Computed values

- bare α-Al2O3(0001), Nb atom (bonded to 5 Cl, and to 3 O of the surface) of intact adsorbed NbCl5, coverage 0.73 per nm²: r2SCAN ΔSCF on r2SCAN+rVV10 geometries (remark: not checked against measurements; at best metastable, as a reacted form is lower; less sure for a transition metal in a compound) Nb 3d5/2 binding-energy shift excluding final-state relaxation, relative to Nb coordinated to 5 Cl in gaseous NbCl5 -0.02 eV
- the reactant complex of the gas-phase reaction Ti(N(CH3)2)4 + SiH3NHSiH3 → Ti(N(SiH3)2)(N(CH3)2)3 + HN(CH3)2, singlet; second reactant: a molecular model of an imide bridge; surface modeled: silicon nitride: ωB97M-V//ωB97X-D3(BJ) (remark: not checked against measurements) enthalpy relative to the separated reactants at 298 K -29.8 kJ/mol
- nitrogen substituting for oxygen in amorphous InGaZnO4 generated with a cooling rate of 270 K/ps, at an O site originally bonded to Ga at 1.87 Å, Ga at 1.92 Å, In at 2.18 Å, Zn at 2.22 Å, Fermi level at the conduction band minimum, against ½N2 and ½O2: HSE06 (relaxed in HSE06) (remark: a learned potential made the glass; not checked against measurements, and a related check on crystals missed; one site in one model; may include the glass's own relaxation) ΔE_f (charge +1) 5.06 eV
- polar orthorhombic (Pca21) Hf0.75Zr0.25O2 with Mg on 3.12% of the cation sites and compensating vacancies on 1.56% of the O sites, stress-free, one quasi-random Hf23Zr8MgO63 cell: r2SCAN+rVV10 (remark: not checked against measurements) B_H 218 GPa, G_H 111 GPa
- zinc-blende indium(III) arsenide [F-43m, No. 216], Au substituting for In, neutral, 2 unpaired electrons, 1e20 defects/cm³: PBEsol (partly with r2SCAN force constants) + T-matrix and Boltzmann transport (remark: the same calculation in r2SCAN missed its lab check; leaves out scattering by the defect's spin or reorientation; from a small supercell, whose images affect the defect strongly; the host's gap nearly or wholly closes in this functional) loss of lattice thermal conductivity (LTC) at room temperature 55 %, added lattice thermal resistivity Δ(1/κ_L) at room temperature 58 m K/kW
- H-occupied O vacancy in amorphous In-Sn oxide with In:Sn = 1:1: HSE06 (relaxed in HSE06) (remark: a learned potential made the glass; not checked against measurements; leaves out levels buried in the valence band; some of its traps are shallow in r2SCAN, and may ionise in a larger cell) σ_sites of the occupied KS defect level, charge -1 0.27 eV
- amorphous In-Ga-Zn-O (In:Ga:Zn = 1:1:2), O atom (bonded to 1 In, 1 Ga and 1 Zn; 2.68 Å from the defect) at interstitial H (charge -1; as a hydroxyl; nearest metals Zn at 2.4 Å, Zn at 2.5 Å, Zn at 2.6 Å, Zn at 2.7 Å and In at 2.8 Å): r2SCAN (remark: such values missed their lab check; a learned potential made the glass; it may ionize in a larger cell; metals trap two of the electrons, and in HSE06 such forms are almost never as stable as charge +1) ¹⁷O quadrupole coupling constant (C_Q) -5.32 MHz, quadrupole asymmetry parameter η 0.85
- hydroxylated monoclinic HfO2(-111), with 2.3 terminal OH and 2.3 bridging OH per nm², reaction O-SiH3* + H2O → O-SiH2(OH)* + H2 (co-reactant's ligand exchange; following O-H* + SiH3(NiPr2) → O-SiH3* + HNiPr2; the grafted Si is bonded to two O of the surface), 1.31 nm² cell: transition-state theory on HSE06-D3(BJ)//r2SCAN+rVV10 (remark: r2SCAN+rVV10 missed its lab check on barriers; a higher saddle may lie on the way; the barrier may be largely the molecule's release from another site) decadic logarithm of the rate of passage over the barrier (s⁻¹ per empty site) starting from gas at 1 Torr and 300 °C 3.3, decadic logarithm of the rate of passage over the barrier (s⁻¹ per empty site) starting from gas at 1 Torr and 400 °C 3.2, log_10 k(100 °C) for barrier crossing by the adsorbed reactant (k in s⁻¹) -1.7, log_10 k(200 °C) for barrier crossing by the adsorbed reactant (k in s⁻¹) 1.5, log_10 k(300 °C) for barrier crossing by the adsorbed reactant (k in s⁻¹) 3.6, log_10 k(400 °C) for barrier crossing by the adsorbed reactant (k in s⁻¹) 5.0
- decomposition of surface-bound CH to atomic C and H on the aluminum-terminated (10-11) facet of Ni2Al3: rev-vdW-DF2 (remark: not checked against measurements) ΔE_rxn (species adsorbed separately) 0.57 eV
- amorphous In-Ga-Zn-O (In:Ga:Zn = 2:3:1), O atom (neighbours Ga at 1.87 Å (which has 4 O), Ga at 1.88 Å (4 O), Ga at 1.92 Å (4 O); 2.9 Å from the defect) at an O vacancy (charge 0; the missing O was bonded to 1 In and 2 Ga; nearest metals Ga at 1.6 Å, In at 1.7 Å, Ga at 2.8 Å, Ga at 3.2 Å and Ga at 3.6 Å): r2SCAN (remark: not checked against measurements; a learned potential made the glass; includes a lasting rearrangement of the glass; with the core hole its sign may differ) initial-state contribution to the O 1s binding energy shift from the average over O atoms in the defect-free film 1.10 eV, initial-state ΔBE(O 1s) vs. the same atom without the defect 0.56 eV
- reaction Al(Me-amd)Cl2* → AlCl2* + Me-amd* on Al-terminated NiAl(100), Me-amd: N,N'-dimethylacetamidinate: RPBE//rev-vdW-DF2 (remark: this method puts whole depositions too far uphill) ΔE_rxn (species adsorbed separately) 0.10 eV
- COH* → CO* + H* on Si-terminated ZrSi2(021) (c < a < b): RPBE//rev-vdW-DF2 activation barrier relative to the adsorbed reactant 0.68 eV
- transition state of the gas-phase ligand exchange Ni(acac)2 + AlH(CH3)2 → NiH(acac) + Al(acac)(CH3)2, triplet path, step 2 of 2; acac: acetylacetonate: ωB97X-D3(BJ) d(Al–O) for the bond formed by the reaction 1.82 Å, Al–O Mayer BO (bond made in the reaction) 0.92
- zinc-blende SiGe [F-43m], Mn on Si's site, an ordered alloy, charge +1, spin 1, about Td symmetry, nucleus: Ge with 3 Si at 2.39 Å and 1 Mn at 2.51 Å, 2.51 Å from the atom with the most spin, mean of 4 alike: r2SCAN on HSE06 geometries (remark: may be spin-contaminated) spin density integrated over the atom's Voronoi cell -0.174 electrons
- ZB gallium(III) arsenide, Zn–Te complex (Zn_Ga–Te_As), in its lowest form at each charge: HSE06 formation energy relative to the unstrained crystal at -1.5% hydrostatic volume strain, defect charge 0 78 meV, formation energy relative to the unstrained crystal at +1.5% hydrostatic volume strain, defect charge 0 -76 meV, ΔE_f at -2% biaxial strain in the (001) plane, lowest-energy defect orientation, q = 0 115 meV, ΔE_f at +2% biaxial strain in the (001) plane, lowest-energy defect orientation, q = 0 -120 meV, ΔE_form (-1% strain, uniaxial stress ∥ [110], q = 0, most stable orientation) 26 meV, ΔE_form (+1% strain, uniaxial stress ∥ [110], q = 0, most stable orientation) -32 meV
- bare Mo(110) slab, C atom (bonded to H and 2 C, and to 2 Mo of the surface; one of 2 alike) of intact adsorbed RuCp2, coverage 0.89 per nm²: r2SCAN+rVV10 (remark: partly dissociated, with a bond stretched by over 18%) C-H bond distance 1.09 Å, shortest C–C bond length 1.52 Å, largest bond length d(C–C) 1.55 Å, shortest C–Mo_surf bond distance 2.28 Å, longest adsorbate–surface C–Mo bond 2.36 Å, z − z(top heavy atom of the adsorbate-free surface) 2.0 Å
- free-standing (011) slab of polar orthorhombic (Pca21) Hf0.5Zr0.5O2 with 8 cation layers, polar axis c, Hf and Zr in alternate planes, 1×2 cell, with 1 × (O²⁻ added on the positive face and O²⁻ taken off on the negative face) per 75 Å² cell: r2SCAN on r2SCAN+rVV10 geometries (remark: not checked against measurements; the bare film is only metastable) reaction energy per pair of charges placed on the surfaces, relative to the clean slab (negative if favourable) -1.318 eV
- Ga dangling bond with three N back-bonds and added CH3 near the Si3N4 interface on the polar faces of GaN, 0.6 Å into the GaN from interface 1, the Ga face, (0001), of GaN against Si3N4: r2SCAN (remark: one site in one model; the defect moves or rebonds away from this site; the site was built around H, so may be tight; a lower structure may be missing; its depth differs with its charge; not checked against measurements) energy released on binding a free CH3 radical, E_F at the CBM of GaN 0.77 eV
- zinc-blende boron nitride, vacancy–C complex (V_B–C_B), charge -1, spin 1/2, about Cs symmetry, nucleus: C with 4 N at 1.40 to 1.55 Å, part of the defect, 4.05 Å from the atom with the most spin: PBEsol on HSE06 geometries isotropic HFCC for ¹³C -0.01 MHz, anisotropic ¹³C HFC A_aniso (A∥ = A_iso + 2A_aniso) 0.41 MHz, spin density integrated over the atom's Voronoi cell 0.000 electrons
- amorphous In-Ga-Zn-O (In:Ga:Zn = 4:1:1), O atom (bonded to 1 In and 2 Zn; 3.71 Å from the defect) at an O vacancy (charge 0; the missing O was bonded to 3 In and 1 Zn; nearest metals In at 1.9 Å, In at 2.2 Å, Zn at 2.5 Å, In at 2.6 Å and Ga at 3.2 Å): LAK on r2SCAN geometries (remark: such values missed their lab check; a learned potential made the glass) ¹⁷O quadrupole coupling constant (C_Q) 4.31 MHz
- O interstitial near the m-HfO2(001)/a-SiO2 interface, 5.5 Å into the amorphous SiO2 from interface 1, bonded to 1 O at charge +2, bonded to 2 Si at charge -2: HISS (remark: one site in one model; a metastable level in HSE06; includes a wider rearrangement of the stack; the defect moves or rebonds away from this site; its depth differs with its charge; the same calculation in HSE06 missed its lab check) height of the +2/+1 charge-state transition level above the valence band maximum of monoclinic HfO2 2.99 eV, height of the 0/-1 charge-state transition level above the valence band maximum of monoclinic HfO2 4.03 eV
- wurtzite AlN [P63mc], C on N's site next to Ge on Al's site, charge -1, spin 1/2, about Cs symmetry: DD-PBE0 on HSE06 geometries (remark: this charge is never the stable one) combined contribution of all aluminum atoms to the net spin magnetisation 0.18 electrons, combined contribution of all carbon atoms to the net spin magnetisation 0.00 electrons, combined contribution of all germanium atoms to the net spin magnetisation 0.28 electrons, combined contribution of all nitrogen atoms to the net spin magnetisation 0.53 electrons
- m-zirconium dioxide, Ti–La complex (Ti_Zr–La_Zr), charge -2, spin 1/2, about C1 symmetry, nucleus: Ti with 7 O at 1.92 to 2.66 Å, part of the defect and with the most spin: PBEsol on HSE06 geometries (remark: transition-metal guests' couplings missed their lab check; much of the isotropic part may be the PAW potential's error; the orbital term is left out, and may be large) A_iso(⁴⁷Ti) 31.4 MHz
- Si-N cleavage reaction in the SiN_x wet etch by aqueous H3PO4 (model cluster SiF3-NHSi(NH2)3), 3 further explicit waters, etchant at 1 mol/L, associative path: ωB97M-V/C-PCM//B3LYP-D4 (remark: this method missed its lab check; the change with temperature is unreliable; ωB97M-V's Si-N barriers are far below those from measured etch rates) common logarithm of the transition-state theory (TST) rate per bond per second in 1 molar etchant at 80 °C 7.0, common logarithm of the transition-state theory (TST) rate per bond per second in 1 molar etchant at 160 °C 6.8
- an adlayer of ZrCp on Al-terminated D023-ZrAl3(110), 1.47 nm² cell: RPBE//rev-vdW-DF2 (remark: not checked against measurements) average formation energy per adsorbate at a coverage of 0.7 nm⁻², relative to bulk Zr and gas-phase CH4 and H2 4.44 eV, average formation energy per adsorbate at a coverage of 1.4 nm⁻², relative to bulk Zr and gas-phase CH4 and H2 4.48 eV, average formation energy per adsorbate at a coverage of 2.0 nm⁻², relative to bulk Zr and gas-phase CH4 and H2 4.59 eV, average formation energy per adsorbate at a coverage of 2.7 nm⁻², relative to bulk Zr and gas-phase CH4 and H2 4.76 eV, average formation energy per adsorbate at a coverage of 3.4 nm⁻², relative to bulk Zr and gas-phase CH4 and H2 5.18 eV, average formation energy per adsorbate at a coverage of 4.1 nm⁻², relative to bulk Zr and gas-phase CH4 and H2 5.59 eV
- wz-GaN with a cation-site In concentration of 16.7%, (0001) film at +2% biaxial strain, one quasi-random Ga40In8N48 cell, lowest unconstrained path found for polarization reversal in 48 formula units: HSE06 on r2SCAN+rVV10 geometries (remark: not checked against measurements) polarization reversal barrier 100.3 meV per formula unit
- a-Ta2O5 with 4.7 OH/nm², reaction O-H* + O-HfCl3* → (O)2HfCl2* + HCl (later ligand exchange; following O-H* + HfCl4 → O-HfCl3* + HCl; the grafted Hf is bonded to two O and one OH of the surface), 1.27 nm² cell: transition-state theory on RPBE//r2SCAN+rVV10 (remark: r2SCAN+rVV10 missed its lab check on barriers; may be largely strain; one patch of a glass that a learned potential made; the products lie above the transition state; this method's largest rise lies between other states) lg(k/s⁻¹) at 100 °C 6.6, lg(k/s⁻¹) at 200 °C 8.0, lg(k/s⁻¹) at 300 °C 8.9, lg(k/s⁻¹) at 400 °C 9.5
- the aqueous cleavage of the Si-N bond of Si(NHSiH3)(NH2)2-NH2 (a cluster model of silicon nitride) by HF with H3PO4, 3 further explicit waters, etchant at 1 mol/L, its parts already together, associative path: ωB97M-V/SMD//B3LYP-D4 (remark: this method missed its lab check) electronic energy ΔE of the prereaction complex referenced to the free reactants -82.4 kJ/mol, electronic energy of the first transition state (Si-O bond formation) relative to the separated reactants -84.2 kJ/mol, ΔE_elec of the first intermediate (adduct) vs. separated reactants -159.7 kJ/mol, electronic energy of the second transition state relative to the separated reactants, Si-F forms and H transfer -95.4 kJ/mol, electronic energy ΔE of intermediate 2 (adduct) referenced to the free reactants -167.4 kJ/mol, ΔE_el of the H-transfer transition state TS3 vs. separated reactants -164.9 kJ/mol
- zinc-blende boron phosphide [F-43m, No. 216], W substituting for B, neutral, 1 unpaired electron: HSE06 (remark: rough, as its electronic state depends on the k-points) W–P interatomic distance (4 closest P neighbours) 2.23 Å
- tantalum monocarbide (TaC) [Fm-3m, No. 225], Pd interstitial defect: RPBE on r2SCAN geometries (remark: not checked against measurements; it pushes an atom of C off its site) dissolution energy of Pd, referenced to bulk Pd 8.29 eV
- diamond cubic silicon, Si–Zn complex (Si_i–Zn_Si), net spin 1 μB at charge +1 and 0 μB at charge 0: HISS (remark: it has rearranged away from the named sites; such values missed their lab check) FWHM at 0 K of the luminescence from electron capture by a centre of charge +1 0.04 eV, PL band width W(0 K) for hole capture by the 0 state 0.05 eV
- adsorbate-free Rh(111) surface, ordered monolayer of the amine C6H7N (R-NH2 → RNH2*, R = phenyl), 4.02 molecules per nm², 2 per cell: r2SCAN+rVV10 on rev-vdW-DF2 geometries (remark: this kind of calculation missed its lab check; such changes were mostly too negative) Φ_coated − Φ_uncoated -2.49 eV